{"compound": "carbon in place of oxygen plus added hydrogen close to where amorphous Al2O3 meets the (001) surface of bixbyite-phase In2O3", "system": "0.4 angstroms inside the Al2O3 (amorphous) from interface 1", "method": "r2SCAN", "remark": "one site in one model; includes a wider rearrangement of the stack; the passivant doesn't stay bonded at the defect; an unsure charge correction; not checked against measurements", "binding energy (positive if bound) relative to interstitial H 7.3 Å into the bixbyite In2O3 (Fermi level at mid-gap of bixbyite In2O3) [eV]": 0.54, "binding energy (positive if bound) relative to interstitial H 7.3 Å into the bixbyite In2O3 (Fermi level at the CBM of bixbyite In2O3) [eV]": 0.54}